r²SCAN+rVV10 predicts that Sc2V3Sb4 (Cm) has a density of 6.15 g/cm³, an energy above competing phases of 53 meV/atom, a cohesive energy of 4.43 eV/atom and a states at Fermi level of 0.32 per eV per atom.
r²SCAN+rVV10 predicts that Mo3Te5 (C2/m) has a density of 7.47 g/cm³, an energy above competing phases of 39 meV/atom, a cohesive energy of 4.08 eV/atom and a states at Fermi level of 0.22 per eV per atom.
r2SCAN gives RaMn2N2 (I4/mmm) a density of 7.91 g/cm³, an energy above competing phases of 22 meV/atom and a cohesive energy of 4.08 eV/atom.
r2SCAN gives Al3C (P1) a density of 2.86 g/cm³, an energy above competing phases of 71 meV/atom, a cohesive energy of 4.66 eV/atom and a states at Fermi level of 0.16 per eV per atom.
r²SCAN+rVV10 gives Y4TiSb5 (R-3m) a density of 6.00 g/cm³, an energy above competing phases of 28 meV/atom, a cohesive energy of 4.84 eV/atom and a states at Fermi level of 0.18 per eV per atom.
r2SCAN predicts that SrNbWO6 (P4mm) has a density of 6.33 g/cm³, an energy above competing phases of 47 meV/atom, a cohesive energy of 6.53 eV/atom and a states at Fermi level of 0.18 per eV per atom.
r²SCAN+rVV10 predicts that Na3Cd4VS8 (P-4) has a density of 3.41 g/cm³, an energy above competing phases of 94 meV/atom and a cohesive energy of 3.31 eV/atom.
r²SCAN+U+rVV10 gives Cs3FeI5 (Cmmm) a density of 4.50 g/cm³ and an energy above competing phases of 41 meV/atom.
r2SCAN gives ReFeNi2 (C2/m) a density of 12.34 g/cm³, an energy above competing phases of 80 meV/atom, a cohesive energy of 5.42 eV/atom and a states at Fermi level of 0.62 per eV per atom.
r²SCAN+rVV10 gives LiInI4 (P2_1/c) a density of 4.61 g/cm³, an energy above competing phases of -1 meV/atom and a cohesive energy of 2.55 eV/atom.
r2SCAN gives KAlBi (P21/m) a density of 4.46 g/cm³, an energy above competing phases of 61 meV/atom, a cohesive energy of 2.54 eV/atom and a states at Fermi level of 0.02 per eV per atom.
r²SCAN+rVV10 gives AuZn2Bi (P-3m1) a density of 11.16 g/cm³, an energy above competing phases of 151 meV/atom, a cohesive energy of 2.43 eV/atom and a states at Fermi level of 0.29 per eV per atom.
r²SCAN+rVV10 predicts that Ca5Bi6NiO12Cl6 (Pm) has a density of 5.56 g/cm³, an energy above competing phases of 54 meV/atom and a cohesive energy of 4.53 eV/atom.
r²SCAN+U+rVV10 predicts that Mn3Si6O16 (P-1) has a density of 3.15 g/cm³ and an energy above competing phases of 36 meV/atom.
r2SCAN predicts that Sc3B4C (C2) has a density of 3.72 g/cm³, a cohesive energy of 6.34 eV/atom and a states at Fermi level of 0.303 per eV per atom.
r²SCAN+U predicts that Cu3NiO6 (P-3m1) has a density of 5.22 g/cm³, an energy above competing phases of 111 meV/atom and a states at Fermi level of 0.30 per eV per atom.
r2SCAN predicts that Mn3Ru3Sn2Ge (P-62m) has a density of 8.99 g/cm³, a cohesive energy of 4.50 eV/atom and a states at Fermi level of 0.40 per eV per atom.
r2SCAN gives Ca3SnO4 (R-3m) a density of 4.21 g/cm³, an energy above competing phases of 242 meV/atom, a cohesive energy of 5.17 eV/atom and a states at Fermi level of 0.00 per eV per atom.
r²SCAN+rVV10 predicts that Co3MnSe4 (P2/m) has a density of 6.95 g/cm³, an energy above competing phases of 84 meV/atom, a cohesive energy of 4.03 eV/atom and a states at Fermi level of 0.24 per eV per atom.
r²SCAN+U gives TiW2O6 (P2_1/c) a density of 8.38 g/cm³ and an energy above competing phases of 11 meV/atom.
r2SCAN gives YInTiO5 (C2/c) a density of 5.57 g/cm³, an energy above competing phases of 66 meV/atom and a cohesive energy of 6.20 eV/atom.
r2SCAN predicts that MgPd4Pt35 (I4/m) has a density of 19.85 g/cm³, an energy above competing phases of 0 meV/atom, a cohesive energy of 5.51 eV/atom and a states at Fermi level of 1.60 per eV per atom.
r2SCAN gives LaGaO2 (Pnma) a density of 6.00 g/cm³, an energy above competing phases of 127 meV/atom and a cohesive energy of 5.77 eV/atom.
r2SCAN predicts that CoNi3Al4 (Im-3m) has a density of 6.07 g/cm³, an energy above competing phases of -2 meV/atom, a cohesive energy of 4.78 eV/atom and a states at Fermi level of 0.37 per eV per atom.
r²SCAN+U gives YCo(BO3)2 (P2/c) a density of 4.25 g/cm³ and an energy above competing phases of 224 meV/atom.
r²SCAN+U gives K2Fe2O3 (P2_1/c) a density of 3.69 g/cm³ and an energy above competing phases of 129 meV/atom.
r²SCAN+rVV10 gives Ag2ZnSnS3 (Cm) a density of 5.61 g/cm³, an energy above competing phases of 68 meV/atom and a cohesive energy of 3.39 eV/atom.
r2SCAN gives Li5Cd4Al2VS12 (C2) a density of 3.10 g/cm³, an energy above competing phases of 20 meV/atom and a cohesive energy of 3.63 eV/atom.
r²SCAN+rVV10 predicts that La2PdS5 (Pnma) has a density of 5.19 g/cm³, an energy above competing phases of 61 meV/atom and a cohesive energy of 5.23 eV/atom.
r2SCAN predicts that Hf5FePd14 (P4/m) has a density of 12.93 g/cm³, a cohesive energy of 5.48 eV/atom and a states at Fermi level of 0.12 per eV per atom.
r2SCAN predicts that NbWCo2 (P-3) has a density of 11.60 g/cm³, an energy above competing phases of 73 meV/atom and a cohesive energy of 5.96 eV/atom.
r2SCAN predicts that MgTaN2 (I4_1/amd) has a density of 9.53 g/cm³, a cohesive energy of 6.10 eV/atom and a states at Fermi level of 0.20 per eV per atom.